{"compound": "InAs (F-43m) with Be on 3.12% of the In sites (5.6×10²⁰ cm⁻³)", "system": "periodic array of neutral dopants, at the undoped r2SCAN+rVV10 lattice, no spin-orbit coupling", "method": "HSE06 on r2SCAN geometries", "remark": "this method missed its lab check", "theoretical doping-induced change in the separation of the host-like conduction and valence band edges [eV]": 0.015}